[r²SCAN+rVV10] Cl14Cs2La3Y (Cmcm): volume = 29.2 Å³/atom
[r2SCAN meta-GGA] LiLuOF2 (P4/nmm): volume = 11.0 Å³/atom
[r2SCAN meta-GGA] lithium titanosilicate (P-1): volume = 9.9 Å³/atom
[r2SCAN meta-GGA] LaMgO4Y (P4/nmm): volume = 13.1 Å³/atom
[DFT (PBE)] potassium tetrafluoromanganate(III) (P21/c): volume = 16.0 Å³/atom
[r2SCAN meta-GGA] Ge2Rh2ScTi (Pnma): volume = 15.9 Å³/atom
[r²SCAN+rVV10] Rb5I4Br (P-6m2): volume = 46.9 Å³/atom
[r²SCAN+D4] PNH3Cl3 (Pmn21): volume = 16.0 Å³/atom